Crystal & Space group & Functional & Result \\
\hline
orthorhombic Y2Cu2O5 & Pna21 & r²SCAN & n-type DOS effective mass 11 m_0; N_C (300 K) 9e+20 per cm³; separation between the lowest conduction band and the next one of the same spin 0.00 eV; m_h* 12 m_0; density-of-states mass m_d* for holes 11 m_0; N_V (300 K) 8.7e+20 per cm³ \\
K4PuO6 & R-3c & r²SCAN & volume 18 A^3/atom \\
rhombohedral RbPd2Se3 & R-3m & HSE & computed band-gap energy 1.3 eV \\
triclinic C6H12N5NaO5 & P-1 & r2SCAN+rVV10 & volume 9 A^3/atom \\
monoclinic Nb2V2C3 & C2/m & r²SCAN & number of electrons in occupied 4d states per Nb atom 4.0; number of electrons in occupied 3d states per V atom 3.8; DOS-weighted average of E − E_F over occupied V 3d states -2.81 eV; number of electrons in occupied 2p states per C atom 3.3; DOS-weighted average of E − E_F over occupied C 2p states -4.54 eV \\
orthorhombic CaYIr2Ga & Imm2 & r²SCAN & stiffness coefficient c11 190 GPa; stiffness coefficient c12 116 GPa; stiffness coefficient c13 77.8 GPa; stiffness coefficient c22 229 GPa; stiffness coefficient c23 58.7 GPa; stiffness coefficient c33 154 GPa \\
orthorhombic Sr6CuGa & Amm2 & r²SCAN & m(Ga) -0.03 μB \\
orthorhombic Sr4PdBi8 & Pmm2 & r2SCAN+rVV10 & worst-axis ρ_0λ 110 ×10⁻¹⁶ Ω m² \\